## Ta2O5 (amorphous), reaction Ta-O + HF → Ta-F + H-O of one molecule with one Ta-O bond, before reaction, with the molecule by one 2.01 Å bond chosen for a low TS, which joins the attacked Ta (5 O neighbours) and the leaving O (3 Ta neighbours, at 100° and 141° to the bond)
r2SCAN+rVV10 results
remark: a learned potential made the glass
d(Ta–O) between the attacked and leaving atoms: 2.00 Å
r(Ta_attacked–F_molecule): 2.38 Å
distance of the transferred hydrogen atom from the molecule's fluorine atom: 1.01 Å
internuclear distance r from the migrating H to the leaving-group O: 3.39 Å